At the r2SCAN molecular dynamics level, the recoil ejection of Mo from the surface of initially clean Mo(100) with 5.1 N atoms added per nm² (kick along the outward normal to Mo, 9 Mo-Mo and 2 Mo-N bonds to the surface, 0.44 Å below the highest atom, 0.79 nm² cell at 0 K, one trajectory at 7.589 eV recoil) shows a greatest force pulling the Mo back of 4.02 eV/Å, a rise of the Mo at the greatest force of 0.47 Å, an angle of its flight from the normal (as the Mo comes clear) of 51 degrees, a kinetic energy of its lateral motion (as the Mo comes clear) of 0.18 eV, a kinetic energy of the slab (as the Mo comes clear) of 0.29 eV and a largest displacement in the slab (as the Mo comes clear) of 0.33 Å.